DFT results

crystal & case & functional & remark & result \\
\hline
monoclinic Ga$_2$O$_3$ & complex of an O monovacancy and a substitutional S impurity at the O site, charge +1, spin 1/2, on the O site with 3 Ga at a mean 1.91 Å and the O site with 3 Ga at a mean 1.91 Å, about C1 symmetry, nucleus: Ga with 5 O at 1.90 to 2.05 Å, 3.43 Å from the atom with the most spin & HSE & this charge is never the stable one & nuclear quadrupole coupling constant (NQCC) of gallium-69 27.6 MHz; η$_{EFG}$ 0.50; spin density integrated over the atom's Voronoi cell 0.106 electrons; spin-up minus spin-down s occupation in the atom's PAW sphere 0.011 electrons; PAW-sphere p spin population of the atom 0.015 electrons; d-orbital spin population in the atom's PAW sphere 0.007 electrons \\
amorphous In-Ga-Zn oxide (In:Ga:Zn = 5:1:3) & O atom (neighbours Zn at 1.89 Å (which has 4 O), Zn at 2.01 Å (4 O), Zn at 2.02 Å (4 O), In at 2.31 Å (5 O); 3.3 Å from the defect) at an O vacancy (charge +2; the missing O was bonded to 2 In and 2 Zn; nearest metals In at 2.1 Å, Zn at 2.4 Å, In at 2.5 Å, Zn at 2.7 Å and Zn at 2.9 Å) & r²SCAN & not checked against measurements; a learned potential made the glass; includes a lasting rearrangement of the glass; without the cell's charged background, about 0.2 eV higher per unit of positive charge; with the core hole its sign may differ & initial-state contribution to the O 1s binding energy shift from the average over O atoms in the defect-free film -0.19 eV; O 1s BE shift (initial state only, same atom, defective minus pristine) 0.37 eV \\
reactant complex of the gas-phase ligand exchange Rh(acac)(cod) + AlH(CH3)2 → RhH(cod) + Al(acac)(CH3)2 & singlet; acac: acetylacetonate, cod: 1,5-cyclooctadiene & ωB97X-D3(BJ) & - & S − S(separated reactants) at 298 K and 1 bar -182.1 J/(mol K); Hirshfeld partial charge summed over the first reactant's atoms 0.33 e \\
amorphous In-Ga-Zn oxide (In:Ga:Zn = 5:1:6) & O atom (bonded to 2 In and 2 Zn; 3.30 Å from the defect) at interstitial H (charge +1; as a hydroxyl; nearest metals Zn at 2.4 Å, Ga at 2.6 Å, Zn at 2.6 Å, Zn at 2.7 Å and In at 2.8 Å) & LAK on r²SCAN geometries & such values missed their lab check; a learned potential made the glass & nuclear quadrupole coupling constant C_Q of ¹⁷O 1.27 MHz \\
amorphous multicomponent oxide with In, Ga and Zn cations in a mole ratio of 1:1:4 & Zn atom (bonded to 4 O; 3.74 Å from the defect) at an O vacancy with one H 4.2 Å away (charge -1; as H on metal; the missing O was bonded to 4 Zn; the metals nearest to the vacant site are Zn at 1.5 Å, Zn at 1.7 Å, In at 2.1 Å, Zn at 2.7 Å and Zn at 3.3 Å) & r²SCAN & not checked against measurements; a learned potential made the glass; it may ionize in a larger cell; metals trap two of the electrons, and in HSE06 such forms are almost never as stable as charge +1; without the cell's charged background, about 0.2 eV higher per unit of positive charge; with the core hole its sign may differ & initial-state contribution to the Zn 1s binding energy shift from the average over Zn atoms in the defect-free film 0.03 eV; Zn 1s BE shift (initial state only, same atom, defective minus pristine) 0.01 eV \\
self-trapped holes (a peroxide at charge +2) in amorphous In-Ga-Zn oxide (In:Ga:Zn = 2:3:1) & localized within a few Å of an O site at the valence band maximum, originally coordinated by Ga, Zn and In at 1.86, 1.88 and 2.06 Å, respectively & HSE06 (relaxed in HSE06) & a learned potential made the glass; not checked against measurements, and a related check on crystals missed; one site in one model & (+2/0) charge transition level below the CBM 1.72 eV; (+2/0) charge transition level above the VBM 0.93 eV \\
gaseous WO(OH)3F & - & ωB97X-D3(BJ) & - & μ$_{tot}$ 3.08 D \\
gaseous Rh(NH3) & name: amminerhodium & PBE0-D3(BJ)//ωB97X-D3(BJ) & not checked against measurements & EA (adiabatic, anion made up of loosely associated fragments) 0.41 eV; vertical photodetachment energy of the anion (loosely associated fragments) 1.09 eV \\